Calculations on an O atom (bonded to 2 In and 2 Ga; 2.90 Å from the defect) at interstitial H (charge +1; as a hydroxyl; nearest metals Zn at 2.2 Å, Zn at 2.6 Å, In at 2.6 Å, In at 2.7 Å and In at 2.8 Å) in amorphous In-Ga-Zn oxide (In:Ga:Zn = 4:2:3) with r²SCAN (remark: such values missed their lab check; a learned potential made the glass) yield a C_Q(¹⁷O) of 3.79 MHz and an electric field gradient asymmetry parameter of 0.37.
With LAK on r2SCAN geometries, we obtain for a Zn atom (neighbours O at 1.87, 1.91, 1.98 and 2.01 Å; nearest metal Zn at 2.77 Å; 3.29 Å from the defect) at interstitial H (charge 0; as H on metal; nearest metals Zn at 1.7 Å, Zn at 1.8 Å, Zn at 2.1 Å, Zn at 3.0 Å and Zn at 3.1 Å) in amorphous ternary oxide containing indium and zinc in a mole ratio of 1 to 5 (remark: a learned potential made the glass; the structure isn't a minimum in HSE06; the isotropic part lacks core polarization; this form is never the stable one in HSE06) an isotropic value of the ⁶⁷Zn hyperfine A tensor of -8.7 MHz, a ⁶⁷Zn HFC tensor principal value of least magnitude of -6.1 MHz, an intermediate-magnitude principal value of the ⁶⁷Zn hyperfine tensor of -8.9 MHz and a principal ⁶⁷Zn hyperfine coupling constant of largest magnitude of -11.0 MHz.
With PBE0-D3(BJ), we obtain for the gas-phase reaction ZnH(NiPr2) → ZnH(NHiPr) + propene (remark: not checked against measurements) a one-step enthalpic barrier at 298 K of 254.8 kJ mol⁻¹ and a ΔS‡ (298 K, 1 bar), one step of 0 J/(mol K).
With HISS, we obtain for a-In-Ga-Zn-O (In:Ga:Zn = 2:1:2) containing an F_i defect (fluoride site at q = -1, bond lengths F–Zn 1.91 and 2.21 Å, F–In 2.40 Å, EF at the CBM, relative to ½F2) (remark: a learned potential made the glass; not checked against measurements; one site in one model) a formation energy in charge state -1 of -3.82 eV.
With r2SCAN+rVV10, we obtain for the band of the torsion of OH bonded to Hf (mixed with the motion of the slab's own bonds; one mode per cell) at the reacting site before the step O-H* + Hf(OMe)4 → O-Hf(OMe)3* + MeOH on hydroxylated (-111) face of monoclinic-phase HfO2 with singly coordinated OH at 2.3 nm⁻² and bridging OH at 2.3 nm⁻² (supercell cross-section 1.3 nm²) (remark: not checked against measurements; less sure, as it couples to atoms that were held) an IR intensity per cell with the field normal to the surface of 21 km/mol.
With r2SCAN on r2SCAN+rVV10 geometries, we obtain for a free-standing (110) slab of tetragonal (P42/nmc) ZrO2 with 12 cation layers (bare slab, Miller indices for a 3.6 × 3.6 × 5.2 Å cell) (remark: not checked against measurements; it may have no barrier to the lower form; only metastable) a surface energy γ (mean of both faces) of 1.70 J m-2, a total energy relative to the bulk m-phase (P21/c) of 313.1 meV per cation and a magnitude of the vacuum-level step across the film of 0.01 eV.
With rev-vdW-DF2, we obtain for the surface reaction CHC* → C2* + H* on the Si-terminated MnP-type RhSi(011) surface (axes b < a < c) a length of the breaking C-H bond in the transition state of 1.57 angstrom, a magnitude of the TS imaginary frequency with the slab atoms held fixed of 1017 cm^-1, a net QTAIM charge on the adsorbate in the transition state of -1.68 e and an E_ZPE(TS) − E_ZPE(IS) of -0.16 eV.
With r²SCAN, we obtain for a Zn atom (bonded to 4 O; 3.96 Å from the defect) at an O vacancy (charge +2; the missing O was bonded to 1 In, 1 Ga and 2 Zn; nearest metals Zn at 1.8 Å, Zn at 1.8 Å, Ga at 2.7 Å, In at 3.0 Å and Zn at 3.0 Å) in melt-quenched amorphous InGaZnO4 (quench rate 3 K/ps) (remark: not checked against measurements; a learned potential made the glass; includes a lasting rearrangement of the glass; without the cell's charged background, about 0.2 eV higher per unit of positive charge; with the core hole its sign may differ) an initial-state Zn 1s core-level binding energy shift relative to the Zn average in the defect-free film of 0.42 eV and an initial-state zinc 1s core-electron binding energy minus that of the same atom without the defect of 0.36 eV.
Calculations on the surface reaction Al(C2H5)2(ads) + RhF6(ads) → Al(C2H5)2F(ads) + RhF5(ads) on Al/Rh-terminated RhAl(110) with r2SCAN+rVV10//rev-vdW-DF2 (remark: the same calculation in rev-vdW-DF2 missed its lab check; only an estimate, as no saddle converged; the top lies below the separated reactants or products) yield an activation energy Ea (reference: reactants adsorbed separately) of -1.04 eV.
With r2SCAN+rVV10//rev-vdW-DF2, we obtain for the decomposition of the NO adsorbate to N and O adatoms on cobalt (0001) (remark: not checked against measurements) a surface reaction energy ΔE, each adsorbate in its own cell of -1.59 eV.
With harmonic transition-state theory on optB88-vdW//rev-vdW-DF2, we obtain for the surface reaction CH3CH* + O* ⟶ CH2CH* + OH* on the Mo(321) slab (remark: the same calculation in rev-vdW-DF2 missed its lab check on barriers) a log10 of the forward rate constant in site⁻¹ s⁻¹ at 200 °C and unit coverages of 2.4, a log10 of the forward rate constant in site⁻¹ s⁻¹ at 300 °C and unit coverages of 4.2, a log10 of the forward rate constant in site⁻¹ s⁻¹ at 400 °C and unit coverages of 5.5 and a lg(k_rev/s⁻¹) at 300 °C, site-normalised, unit coverages of 4.3.
Calculations on water-induced In–N bond scission in aqueous In(OH)2(H2O)-NH2 (a molecular model of InN) (neat H₂O, hydrolytic route, 3 added explicit H₂O) with ωB97M-V/C-PCM//B3LYP-D4 (remark: this method missed its lab check; the metal has fewer neighbors than in many solids, so may react far more easily than its film; the metal may hold too few waters; ωB97M-V's barriers on metals are below measured ones) yield an activation free energy at 25 °C (largest rise from the reactants or any earlier minimum) of 43.2 kJ mol⁻¹ and a decadic logarithm of the Eyring–Polanyi rate per bond in s⁻¹ at 25 °C in neat water of 5.2.
Calculations on a surface O atom (bonded to 3 Al, and to Zr of the adsorbate; 0.1 Å below the adsorbate-free surface's top heavy atom; one of 3 alike) beside intact adsorbed Zr(NMe2)4 on clean (0001)-oriented α-Al2O3 surface (coverage 0.73 × 10¹⁴ cm⁻²) with r2SCAN on r2SCAN+rVV10 geometries yield a ground-state QTAIM charge of O of -1.62 e, a QTAIM charge of O in the presence of the core hole, including the hole's charge of -0.94 e and a range of initial-state O 1s core-level shifts among like atoms (max − min) of 0.10 eV.
Calculations on silver diffusion via vacancies in CoSi2 (cobalt disilicide) (space group Fm-3m) (Co-site substitutional–vacancy pair, vacancy also on the Co site) with optB86b-vdW on r2SCAN geometries (remark: not checked against measurements) yield a solute–vacancy binding energy (positive = attractive) of 0.03 eV.
Calculations on a full inhibitor layer of benzotriazole (bound by benzotriazole → C6H5N3*) on clean W(110) (A = 1.48 nm², θ = 2.0 molecules nm⁻²) with r2SCAN+rVV10 (remark: sensitive to the site) yield a diameter of the largest hole left once the weakest-bound molecule is removed of 6.3 angstrom, a fractional coverage based on van der Waals radii of 0.83, a maximum gap diameter, d_max of 2.2 angstrom and a mean vertical distance from the surface to the molecules' topmost atoms of 3.4 angstrom.
With ωB97M-V//ωB97X-D3(BJ), we obtain for the gas-phase dissociation ZnCl2(py)⁻ → ZnCl(py)⁻ (as loosely held pieces) + Cl (py: pyridine) (remark: not checked against measurements) a dissociation energy D_0 of 4.02 eV.
With ωB97M-V/SMD//B3LYP-D4, we obtain for the transition state in the aqueous oxidation of the Ge-H bond of GeH(GeH3)2-H (a cluster model of germanium) by H2O2 with HCl (3 further explicit waters, etchant at 1 mol/L, its parts already together, one-step oxidation; at this point: Ge-O forms, H-O forms, Ge-H breaks and O-O breaks) a Wiberg bond index of the Ge–H bond to the leaving group of 0.71, an IAO charge on the central Ge atom of 0.20 e, an IAO partial charge of the leaving hydrogen atom of -0.01 e and a WBI of the forming Ge–O bond of 0.10.
With B2GP-PLYP-D3(BJ)//ωB97X-D3(BJ), we obtain for the ionizing collision of an electron with a free SiFClBr2 molecule producing SiFClBr + Br⁺ + 2e (remark: not checked against measurements) a 0 K thermochemical limit for the reaction of 15.60 eV.
Calculations on N on O's site in amorphous Ga-Zn oxide (Ga:Zn = 5:1) (at an O site originally bonded to Ga at 1.80 Å, Ga at 1.83 Å, Zn at 2.03 Å) with HISS (remark: a learned potential made the glass; not checked against measurements, and a related check on crystals missed; a single hole may be bound too weakly; one site in one model) yield an E_CBM - E(+1/0) of 1.99 eV, an E_CBM - E(0/-1) of 1.73 eV, an E(+1/0) - E_VBM of 2.46 eV and an E(0/-1) - E_VBM of 2.72 eV.
With transition-state theory on HSE06-D3(BJ)//r2SCAN+rVV10 with a CCSD(T) cluster correction, we obtain for the etch step (*Si)3SiF + HCl(g) → (*Si)2SiClF + *SiH (HCl breaking the Si-Si back bond) on F-terminated Si(111) (one F per surface Si atom) (supercell cross-section 1.15 nm²) (remark: r2SCAN+rVV10 missed its lab check on barriers) a log₁₀[r(1 Torr, 25 °C)/s⁻¹] for reaction from the gas phase (r per free site) of -32.1, a log₁₀[r(1 Torr, 250 °C)/s⁻¹] for reaction from the gas phase (r per free site) of -17.0 and a log₁₀[r(1 Torr, 600 °C)/s⁻¹] for reaction from the gas phase (r per free site) of -8.8.
With B2GP-PLYP-D3(BJ)//ωB97X-D3(BJ), we obtain for the gas-phase dissociation SiH2BrI → SiHBrI + H (remark: not checked against measurements) a ΔE_diss(0 K) of 3.63 eV.
Calculations on V_O near the a-SiO2/a-InGaZnO4 interface, model 2 (4.4 Å from interface 1 in a-SiO2, coordinated by 2 Si, EF at the a-InGaZnO4 VBM, chemical potential referenced to O2 molecules) with r²SCAN (remark: one site in one model; not checked against measurements) yield a defect formation energy in charge state +1 of 5.43 eV and a defect formation energy in charge state 0 of 6.09 eV.
Calculations on a B_Si center in Mo3Si (trimolybdenum silicide) (space group Pm-3n) with r2SCAN + defect scattering theory (remark: not checked against measurements) yield a residual resistivity per atomic percent in the dilute limit of 1.35 μΩ cm per at.%.
Calculations on an O atom (bonded to 1 In and 3 Zn; 3.22 Å from the defect) at an O vacancy holding one H (charge +1; as H on metal; the missing O was bonded to 1 In and 2 Zn; nearest metals Zn at 1.9 Å, In at 2.0 Å, Zn at 2.0 Å, In at 3.2 Å and Zn at 3.3 Å) in amorphous ternary oxide containing indium and zinc in a mole ratio of 1 to 2 with LAK on r2SCAN geometries (remark: such values missed their lab check; a learned potential made the glass) yield a C_Q(¹⁷O) of -1.85 MHz.